Simulation summary

Task: estimate the HISS+SOC result for Ag1 Hf1 Zr1 in No. 129.
Answer: computed energy gap 0.00 eV